amorphous In-Ga-Zn oxide (In:Ga:Zn = 3:2:1), Ga atom (bonded to 4 O; 2.76 Å from the defect) at an O vacancy (charge +2; the missing O was bonded to 3 In and 1 Ga; nearest metals In at 2.1 Å, In at 2.5 Å, In at 2.5 Å, Ga at 2.8 Å and Ga at 3.7 Å)
functional: r2SCAN
remark: not checked against measurements; a learned potential made the glass; without the cell's charged background, about 0.2 eV higher per unit of positive charge; with the core hole its sign may differ
initial-state Ga 1s binding-energy shift (relative to its element's mean in the defect-free film): 0.06 eV
initial-state Ga 1s binding-energy shift (relative to the same atom without the defect): 0.08 eV

amorphous In-Ga-Zn oxide (In:Ga:Zn = 1:4:1), Ga atom (neighbours O at 1.83, 1.85, 1.87 and 1.89 Å; nearest metal Zn at 3.06 Å), defect-free, quenched sample 2
functional: r2SCAN
remark: not checked against measurements; a learned potential made the glass
initial-state Ga 1s binding-energy shift (relative to its element's mean in the defect-free film): -0.02 eV

underdense amorphous InGaZnO4 of density 4.75 g/cm³, Ga atom (neighbours O at 1.81, 1.87 and 1.87 Å; H at 1.61 Å; nearest metal Zn at 3.03 Å; 1.61 Å from the defect) at an O vacancy holding one H (charge -1; as H on metal; the missing O was bonded to 2 Ga and 1 Zn; nearest metals Zn at 1.7 Å, Ga at 1.7 Å, Ga at 2.9 Å, Ga at 3.5 Å and In at 3.8 Å)
functional: r2SCAN
remark: not checked against measurements; a learned potential made the glass; metals trap two of the electrons, and in HSE06 such forms are almost never as stable as charge +1; without the cell's charged background, about 0.2 eV higher per unit of positive charge; with the core hole its sign may differ
initial-state Ga 1s binding-energy shift (relative to its element's mean in the defect-free film): -0.04 eV
initial-state Ga 1s binding-energy shift (relative to the same atom without the defect): 0.32 eV

a-GaZnO (Ga:Zn = 5:1), Ga atom (with a share of the trapped electrons; neighbours O at 1.88, 1.91 and 2.01 Å; nearest metal Ga at 2.64 Å; 1.57 Å from the defect) at an O vacancy (charge 0; the missing O was bonded to 3 Ga; nearest metals Ga at 1.6 Å, Ga at 1.6 Å, Ga at 2.3 Å, Ga at 3.3 Å and Ga at 3.7 Å)
functional: r2SCAN
remark: not checked against measurements; a learned potential made the glass; with the core hole its sign may differ
initial-state Ga 1s binding-energy shift (relative to its element's mean in the defect-free film): 0.09 eV
initial-state Ga 1s binding-energy shift (relative to the same atom without the defect): 0.13 eV

amorphous In-Ga oxide (In:Ga = 1:1), Ga atom (bonded to 5 O; to 4 O without the defect; 2.54 Å from the defect) at interstitial H (charge -1; as a hydroxyl; nearest metals Ga at 2.5 Å, In at 2.7 Å, Ga at 2.8 Å, In at 3.1 Å and Ga at 3.3 Å)
functional: r2SCAN
remark: not checked against measurements; a learned potential made the glass; it may ionize in a larger cell; metals trap two of the electrons, and in HSE06 such forms are almost never as stable as charge +1; includes a lasting rearrangement of the glass; without the cell's charged background, about 0.2 eV higher per unit of positive charge; with the core hole its sign may differ
initial-state Ga 1s binding-energy shift (relative to its element's mean in the defect-free film): 0.05 eV
initial-state Ga 1s binding-energy shift (relative to the same atom without the defect): -0.16 eV

a-GaZnO (Ga:Zn = 2:1), Ga atom (with a share of the trapped electrons; neighbours O at 1.88, 1.89 and 1.92 Å; nearest metal Ga at 2.59 Å; 1.58 Å from the defect) at an O vacancy (charge 0; the missing O was bonded to 2 Ga and 2 Zn; nearest metals Ga at 1.4 Å, Ga at 1.6 Å, Zn at 2.1 Å, Zn at 2.6 Å and Ga at 3.4 Å)
functional: r2SCAN
remark: not checked against measurements; a learned potential made the glass; with the core hole its sign may differ
initial-state Ga 1s binding-energy shift (relative to its element's mean in the defect-free film): 0.07 eV
initial-state Ga 1s binding-energy shift (relative to the same atom without the defect): 0.04 eV

amorphous mixed oxide of indium, gallium and zinc in the atomic proportions 1:3:2, Ga atom (bonded to 4 O; 3.91 Å from the defect) at interstitial H (charge -1; as a hydroxyl; nearest metals Zn at 2.5 Å, In at 2.7 Å, Ga at 2.8 Å, In at 2.8 Å and In at 3.0 Å)
functional: r2SCAN
remark: not checked against measurements; a learned potential made the glass; metals trap two of the electrons, and in HSE06 such forms are almost never as stable as charge +1; includes a lasting rearrangement of the glass; without the cell's charged background, about 0.2 eV higher per unit of positive charge; with the core hole its sign may differ
initial-state Ga 1s binding-energy shift (relative to its element's mean in the defect-free film): 0.09 eV
initial-state Ga 1s binding-energy shift (relative to the same atom without the defect): 0.07 eV

amorphous mixed oxide of indium, gallium and zinc in the atomic proportions 3:1:1, Ga atom (neighbours O at 1.83, 1.86, 1.86, 1.93 and 2.15 Å; nearest metal Zn at 2.80 Å; 2.6 Å from the defect) at interstitial H (charge +1; as a hydroxyl; nearest metals Ga at 2.6 Å, In at 2.6 Å, In at 2.6 Å, In at 3.0 Å and Zn at 3.2 Å)
functional: r2SCAN
remark: not checked against measurements; a learned potential made the glass; without the cell's charged background, about 0.2 eV higher per unit of positive charge; with the core hole its sign may differ
initial-state Ga 1s binding-energy shift (relative to its element's mean in the defect-free film): 0.20 eV
initial-state Ga 1s binding-energy shift (relative to the same atom without the defect): 0.25 eV

amorphous mixed oxide of indium, gallium and zinc in the atomic proportions 2:2:1, Ga atom (bonded to 4 O; 3.90 Å from the defect) at interstitial H (charge -1; as a hydroxyl; nearest metals In at 2.6 Å, In at 2.8 Å, In at 2.9 Å, Ga at 3.0 Å and In at 3.1 Å)
functional: r2SCAN
remark: not checked against measurements; a learned potential made the glass; the structure isn't a minimum in HSE06; metals trap two of the electrons, and in HSE06 such forms are almost never as stable as charge +1; includes a lasting rearrangement of the glass; without the cell's charged background, about 0.2 eV higher per unit of positive charge; with the core hole its sign may differ
initial-state Ga 1s binding-energy shift (relative to its element's mean in the defect-free film): 0.01 eV
initial-state Ga 1s binding-energy shift (relative to the same atom without the defect): 0.14 eV

amorphous In-Ga oxide (In:Ga = 1:5), Ga atom (bonded to 4 O; 2.55 Å from the defect) at interstitial H (charge +1; as a hydroxyl; nearest metals Ga at 2.4 Å, Ga at 2.5 Å, In at 2.7 Å, Ga at 2.8 Å and Ga at 3.0 Å)
functional: r2SCAN
remark: not checked against measurements; a learned potential made the glass; without the cell's charged background, about 0.2 eV higher per unit of positive charge; with the core hole its sign may differ
initial-state Ga 1s binding-energy shift (relative to its element's mean in the defect-free film): -0.05 eV
initial-state Ga 1s binding-energy shift (relative to the same atom without the defect): 0.14 eV

amorphous In-Ga-Zn oxide (In:Ga:Zn = 4:2:3), Ga atom (with a share of the trapped electrons; neighbours O at 1.85, 1.85 and 1.87 Å; nearest metal In at 2.57 Å; 2.69 Å from the defect) at interstitial H (charge -1; as a hydroxyl; nearest metals Zn at 2.4 Å, Zn at 2.6 Å, Ga at 2.7 Å, In at 2.8 Å and In at 2.8 Å)
functional: r2SCAN
remark: not checked against measurements; a learned potential made the glass; metals trap two of the electrons, and in HSE06 such forms are almost never as stable as charge +1; without the cell's charged background, about 0.2 eV higher per unit of positive charge; with the core hole its sign may differ
initial-state Ga 1s binding-energy shift (relative to its element's mean in the defect-free film): -0.07 eV
initial-state Ga 1s binding-energy shift (relative to the same atom without the defect): -0.29 eV

amorphous mixed oxide of indium, gallium and zinc in the atomic proportions 2:3:1, Ga atom (with a share of the trapped electrons; neighbours O at 1.83, 1.88 and 1.94 Å; nearest metal Ga at 2.48 Å; 1.69 Å from the defect) at an O vacancy (charge 0; the missing O was bonded to 1 In and 2 Ga; nearest metals Ga at 1.4 Å, Ga at 1.7 Å, In at 2.3 Å, Ga at 3.5 Å and Zn at 3.6 Å)
functional: r2SCAN
remark: not checked against measurements; a learned potential made the glass; with the core hole its sign may differ
initial-state Ga 1s binding-energy shift (relative to its element's mean in the defect-free film): 0.12 eV
initial-state Ga 1s binding-energy shift (relative to the same atom without the defect): 0.24 eV

a-InGaO (In:Ga = 3:1), Ga atom (bonded to 4 O; 3.03 Å from the defect) at an O vacancy (charge +2; the missing O was bonded to 3 In and 1 Ga; nearest metals In at 2.4 Å, In at 2.4 Å, In at 2.7 Å, Ga at 3.0 Å and Ga at 3.5 Å)
functional: r2SCAN
remark: not checked against measurements; a learned potential made the glass; includes a lasting rearrangement of the glass; without the cell's charged background, about 0.2 eV higher per unit of positive charge; with the core hole its sign may differ
initial-state Ga 1s binding-energy shift (relative to its element's mean in the defect-free film): 0.12 eV
initial-state Ga 1s binding-energy shift (relative to the same atom without the defect): 0.07 eV

amorphous mixed oxide of indium, gallium and zinc in the atomic proportions 1:2:1, Ga atom (bonded to 4 O; 2.50 Å from the defect) at interstitial H (charge +1; as a hydroxyl; nearest metals Ga at 2.3 Å, Zn at 2.4 Å, Ga at 2.5 Å, Zn at 2.7 Å and Ga at 2.9 Å)
functional: r2SCAN
remark: not checked against measurements; a learned potential made the glass; without the cell's charged background, about 0.2 eV higher per unit of positive charge; with the core hole its sign may differ
initial-state Ga 1s binding-energy shift (relative to its element's mean in the defect-free film): 0.24 eV
initial-state Ga 1s binding-energy shift (relative to the same atom without the defect): 0.00 eV

am-Ga2O3, Ga atom (bonded to 5 O; 3.38 Å from the defect) at an O vacancy holding two H (charge 0; as two H on metals; the missing O was bonded to 3 Ga; nearest metals Ga at 1.8 Å, Ga at 1.8 Å, Ga at 2.5 Å, Ga at 3.1 Å and Ga at 3.5 Å)
functional: r2SCAN
remark: not checked against measurements; a learned potential made the glass; with the core hole its sign may differ
initial-state Ga 1s binding-energy shift (relative to its element's mean in the defect-free film): 0.13 eV
initial-state Ga 1s binding-energy shift (relative to the same atom without the defect): 0.16 eV

amorphous In-Ga-Zn oxide (In:Ga:Zn = 5:1:3), Ga atom (bonded to 4 O; 3.48 Å from the defect) at an O vacancy holding one H (charge -1; as H on metal; the missing O was bonded to 1 Ga and 2 Zn; nearest metals Zn at 2.0 Å, Zn at 2.0 Å, Ga at 2.1 Å, In at 2.6 Å and Ga at 3.3 Å)
functional: r2SCAN
remark: not checked against measurements; a learned potential made the glass; metals trap two of the electrons, and in HSE06 such forms are almost never as stable as charge +1; without the cell's charged background, about 0.2 eV higher per unit of positive charge; with the core hole its sign may differ
initial-state Ga 1s binding-energy shift (relative to its element's mean in the defect-free film): -0.12 eV
initial-state Ga 1s binding-energy shift (relative to the same atom without the defect): 0.07 eV

amorphous mixed oxide of indium, gallium and zinc in the atomic proportions 1:1:2, Ga atom (with a share of the trapped electrons; neighbours O at 1.87, 1.88 and 1.89 Å; nearest metal Ga at 2.55 Å; 1.83 Å from the defect) at an O vacancy (charge 0; the missing O was bonded to 2 Ga and 1 Zn; nearest metals Ga at 1.5 Å, Ga at 1.8 Å, Ga at 3.2 Å, Zn at 3.3 Å and Zn at 3.4 Å)
functional: r2SCAN
remark: not checked against measurements; a learned potential made the glass; includes a lasting rearrangement of the glass; with the core hole its sign may differ
initial-state Ga 1s binding-energy shift (relative to its element's mean in the defect-free film): -0.14 eV
initial-state Ga 1s binding-energy shift (relative to the same atom without the defect): 0.21 eV

amorphous mixed oxide of indium, gallium and zinc in the atomic proportions 1:3:6, Ga atom (bonded to 4 O; 2.83 Å from the defect) at an O vacancy (charge +2; the missing O was bonded to 1 Ga and 3 Zn; nearest metals Zn at 2.0 Å, Zn at 2.5 Å, Zn at 2.7 Å, Ga at 2.8 Å and Ga at 3.1 Å)
functional: r2SCAN
remark: not checked against measurements; a learned potential made the glass; includes a lasting rearrangement of the glass; without the cell's charged background, about 0.2 eV higher per unit of positive charge; with the core hole its sign may differ
initial-state Ga 1s binding-energy shift (relative to its element's mean in the defect-free film): 0.51 eV
initial-state Ga 1s binding-energy shift (relative to the same atom without the defect): 0.47 eV